Computed values

When the F-Si pair (F_i–Si_Ga) in wurtzite gallium mononitride in P63mc, No. 186 (ground-state structure at each charge state q) is calculated with r²SCAN (remark: not checked against measurements), the lowest eigenvalue of the elastic dipole tensor in charge state 0 (positive for lattice expansion) is 1.8 eV, the intermediate principal elastic dipole component, charge 0 (sign convention: positive = expansive) is 3.3 eV and the maximum eigenvalue of the elastic dipole tensor Pij for q = 0 (positive = expansive) is 3.7 eV.
When Ge at an interstitial site (Ge_i) in diamond cubic elemental silicon in Fd-3m, No. 227 (ground-state structure at each charge state q) is calculated with HSE, the lowest eigenvalue of the elastic dipole tensor in charge state 0 (positive for lattice expansion) is 4.7 eV, the intermediate principal elastic dipole component, charge 0 (sign convention: positive = expansive) is 7.3 eV and the maximum eigenvalue of the elastic dipole tensor Pij for q = 0 (positive = expansive) is 16.1 eV.
We ran HSE on a vacancy of Mg next to a vacancy of Mg in MgO in Fm-3m (in its lowest form at each charge) (remark: the supercell may bias an open shell's anisotropy; not checked against measurements) and found that its lowest principal value of the elastic dipole tensor for q = -2, EF = E_VBM (positive = expansive) is 3.0 eV, its elastic dipole P_mid (intermediate eigenvalue, positive for outward expansion of the crystal), charge -2, EF = VBM is 8.0 eV and its largest principal elastic dipole component, q = -2, Fermi level referenced to and set at the VBM (positive sign for lattice dilation) is 11.4 eV.
We ran HSE on the H-H pair (H_i–H_i) in cubic calcium difluoride in Fm-3m, No. 225 (ground-state structure at each charge state q) (remark: the pair may not be bound; not checked against measurements) and found that its lowest principal value of the elastic dipole tensor for q = +2, EF = E_VBM (positive = expansive) is 5.0 eV, its elastic dipole P_mid (intermediate eigenvalue, positive for outward expansion of the crystal), charge +2, EF = VBM is 6.8 eV and its largest principal elastic dipole component, q = +2, Fermi level referenced to and set at the VBM (positive sign for lattice dilation) is 16.6 eV.
When interstitial B in alpha-quartz SiO2 in P3221 (in the lowest form on its migration path) is calculated with HSE (remark: a rival form or path lies close; not checked against measurements), the lowest principal value of the elastic dipole tensor for q = +3, EF = E_VBM (positive = expansive) is -3.1 eV, the elastic dipole P_mid (intermediate eigenvalue, positive for outward expansion of the crystal), charge +3, EF = VBM is -2.4 eV and the largest principal elastic dipole component, q = +3, Fermi level referenced to and set at the VBM (positive sign for lattice dilation) is -1.7 eV.
When substitutional Cu on the Y site (Cu_Y) in cubic yttrium sesquioxide (ground-state structure at each charge state q) is calculated with r²SCAN (remark: not checked against measurements), the lowest principal value of the elastic dipole tensor for q = -2, EF = E_VBM (positive = expansive) is 1.4 eV, the elastic dipole P_mid (intermediate eigenvalue, positive for outward expansion of the crystal), charge -2, EF = VBM is 4.3 eV and the largest principal elastic dipole component, q = -2, Fermi level referenced to and set at the VBM (positive sign for lattice dilation) is 7.9 eV.
We ran DD-r2SCAN on substitutional Sb on the Al site (Sb_Al) in corundum (aluminum(III) oxide) (ground-state structure at each charge state q) (remark: not checked against measurements) and found that its lowest eigenvalue of the elastic dipole tensor in charge state 0 (positive for lattice expansion) is 13.8 eV, its intermediate principal elastic dipole component, charge 0 (sign convention: positive = expansive) is 29.3 eV and its maximum eigenvalue of the elastic dipole tensor Pij for q = 0 (positive = expansive) is 29.3 eV.
When the vacancy-Si pair (V_B–Si_B) in c-boron nitride (ground-state configuration along the migration path) is calculated with HSE (remark: not checked against measurements), the lowest principal value of the elastic dipole tensor for q = -2, EF = E_VBM (positive = expansive) is 17.1 eV, the elastic dipole P_mid (intermediate eigenvalue, positive for outward expansion of the crystal), charge -2, EF = VBM is 24.3 eV and the largest principal elastic dipole component, q = -2, Fermi level referenced to and set at the VBM (positive sign for lattice dilation) is 27.4 eV.
We ran HSE on the vacancy-Li pair (V_N–Li_Al) in w-aluminium nitride (ground-state structure at each charge state q) (remark: not checked against measurements) and found that its lowest principal value of the elastic dipole tensor for q = -1, EF = E_VBM (positive = expansive) is -6.6 eV, its elastic dipole P_mid (intermediate eigenvalue, positive for outward expansion of the crystal), charge -1, EF = VBM is 4.0 eV and its largest principal elastic dipole component, q = -1, Fermi level referenced to and set at the VBM (positive sign for lattice dilation) is 6.6 eV.
When interstitial H in zinc-blende AlAs in F-43m (in its lowest form at each charge) is calculated with DD-r2SCAN (remark: not checked against measurements), the lowest principal value of the elastic dipole tensor for q = +1, EF = E_VBM (positive = expansive) is 4.0 eV, the elastic dipole P_mid (intermediate eigenvalue, positive for outward expansion of the crystal), charge +1, EF = VBM is 4.0 eV and the largest principal elastic dipole component, q = +1, Fermi level referenced to and set at the VBM (positive sign for lattice dilation) is 7.3 eV.
We ran HSE on N on Si's site in beta-Si3N4 in P63/m (in its lowest form at each charge) (remark: the supercell may bias an open shell's anisotropy; not checked against measurements) and found that its lowest eigenvalue of the elastic dipole tensor in charge state 0 (positive for lattice expansion) is -17.1 eV, its intermediate principal elastic dipole component, charge 0 (sign convention: positive = expansive) is -12.7 eV and its maximum eigenvalue of the elastic dipole tensor Pij for q = 0 (positive = expansive) is 2.6 eV.
When the F-B pair (F_i–B_Si) in 4H-carborundum in P63mc, No. 186 (ground-state structure at each charge state q) is calculated with HSE (remark: the pair may not be bound; not checked against measurements), the lowest principal value of the elastic dipole tensor for q = -2, EF = E_VBM (positive = expansive) is 1.3 eV, the elastic dipole P_mid (intermediate eigenvalue, positive for outward expansion of the crystal), charge -2, EF = VBM is 1.5 eV and the largest principal elastic dipole component, q = -2, Fermi level referenced to and set at the VBM (positive sign for lattice dilation) is 10.8 eV.
We ran HSE on Al at an interstitial site (Al_i) in sinoite (disilicon dinitride oxide) (ground-state configuration along the migration path) (remark: not checked against measurements) and found that its lowest principal value of the elastic dipole tensor for q = +1, EF = E_VBM (positive = expansive) is 4.6 eV, its elastic dipole P_mid (intermediate eigenvalue, positive for outward expansion of the crystal), charge +1, EF = VBM is 10.5 eV and its largest principal elastic dipole component, q = +1, Fermi level referenced to and set at the VBM (positive sign for lattice dilation) is 10.9 eV.
We ran DD-r2SCAN on substitutional S on the O site (S_O) in bixbyite diindium trioxide in Ia-3, No. 206 (ground-state structure at each charge state q) (remark: not checked against measurements) and found that its lowest eigenvalue of the elastic dipole tensor in charge state 0 (positive for lattice expansion) is 11.6 eV, its intermediate principal elastic dipole component, charge 0 (sign convention: positive = expansive) is 14.1 eV and its maximum eigenvalue of the elastic dipole tensor Pij for q = 0 (positive = expansive) is 21.4 eV.
We ran DD-r2SCAN on N at an interstitial site (N_i) in monoclinic gallium sesquioxide (ground-state structure at each charge state q) (remark: the supercell may bias an open shell's anisotropy; not checked against measurements) and found that its lowest eigenvalue of the elastic dipole tensor in charge state 0 (positive for lattice expansion) is 7.0 eV, its intermediate principal elastic dipole component, charge 0 (sign convention: positive = expansive) is 12.0 eV and its maximum eigenvalue of the elastic dipole tensor Pij for q = 0 (positive = expansive) is 20.2 eV.
When the N-Cl pair (N_O–Cl_O) in baddeleyite (zirconium(IV) oxide) (ground-state structure at each charge state q) is calculated with DD-r2SCAN (remark: the supercell may bias an open shell's anisotropy; unreliable, as a carrier is only weakly bound; not checked against measurements), the lowest principal value of the elastic dipole tensor for q = -1, EF = E_VBM (positive = expansive) is 2.0 eV, the elastic dipole P_mid (intermediate eigenvalue, positive for outward expansion of the crystal), charge -1, EF = VBM is 10.3 eV and the largest principal elastic dipole component, q = -1, Fermi level referenced to and set at the VBM (positive sign for lattice dilation) is 21.7 eV.